Computed values

Q: What does PBEsol give for VZrN2 (P4/mmm) (+0.75% uniaxial strain parallel to [110])?
A: The DOS near EF (about ±0.2 eV) is 0.744 states/eV per atom, the Fermi-surface average of vF is 4.160 10⁵ m/s, the spin polarization near the Fermi level is 35.19 %, the largest on-site spin moment is 0.745 μB, the energy relative to the unstrained structure is 0.945 meV/atom and the axial stress under uniaxial loading (tensile positive) is 3.861 GPa.